With PBEsol, we obtain for TaNbO5 (Pm) a formation energy from the elements of -2.80 eV/atom.

Calculations on AlCuNi (Cm, #8) (+1.2% [001] uniaxial strain) with MACE-MPA-0 (machine-learned potential) yield a cell volume per atom of 12.3 A^3/atom.